According to DFT-PBE, NiAs-type NiBi [#194] has a volume per atom of 19.9 Å³/atom.
At the DFT-PBEsol level, ordered Hf$_{0.25}$Zr$_{0.75}$Se$_{2}$ [#15] shows a ρ$_{calc}$ of 6.490 g/cm³, a mean distance to the closest neighbouring atom of 2.627 Å, a length of lattice vector a of 8.041 Å, a cell parameter along the b axis of 26.50 Å, a cell length c of 6.570 Å and a conventional-cell β of 127.6 degrees.
According to DFT-PBE, BaAlSiH [P3m1] has a volume per atom of 21.3 Å³/atom.
At the DFT-PBE level, Cd$_{2}$ZnSe$_{3}$ [#119] (biaxially strained by -3% in the (001) plane) shows a volume per atom of 27.0 Å³/atom.
According to optB88-vdW, HfCl4 [P2/c] (-3% uniaxial strain along [001]) has a calculated band-gap energy of 4.01 eV.
At the PET-OMat-S (machine-learned potential) level, NaScBi$_{2}$As$_{2}$ [#25] shows an E$_{form}$ of -0.39 eV per atom.
At the SevenNet-0 (machine-learned potential) level, cubic perovskite CsCdF3 [Pm-3m] (+2% biaxial strain in the (001) plane, other dimensions held) (remark: without LO-TO splitting) shows a highest-frequency Γ mode without LO–TO splitting of 319 cm⁻¹.
At the DFT-PBEsol level, Ta$_{2}$PbSiGe$_{4}$ [#111] (biaxially strained by +2% in the (001) plane) shows a calculated band-gap energy of 0.00 eV.
According to CHGNet 0.3.0 (machine-learned potential), Ba$_{2}$Sb$_{2}$O$_{5}$ [#14] (biaxially strained by +1% in the (001) plane) has a total energy per atom referenced to zero strain of 0.873 meV per atom and a mean biaxial stress (tension positive) of 0.716 GPa.
According to DFT-PBE, Cr5B3 [I4/mcm] (-1.2% uniaxial strain along [001]) has a length of lattice vector a of 5.450 Å, a cell length c of 9.820 Å, a ρ$_{calc}$ of 6.658 g/cm³, a mean distance to the closest neighbouring atom of 2.085 Å, a min. Cr–1NN distance of 2.150 Å and a longest Cr–X distance (X = first-shell neighbor) of 2.478 Å. Experiment gives unstrained Cr5B3 (Cr5B3 type, I4/mcm) a = 5.46 Å.
According to SCAN, TaMoPt$_{2}$Se$_{8}$ [#187] (+1.6% uniaxial deformation along [1-100]) has a density of electronic states g(E) within roughly 0.4 eV on either side of the Fermi level of 0.509 states/eV per atom.
At the PET-OMAD-S (machine-learned potential) level, Cu$_{2}$ZrP$_{2}$ [#164] (-1.2% uniaxial deformation along [0001]) shows a volume per atom of 14.9 Å³/atom.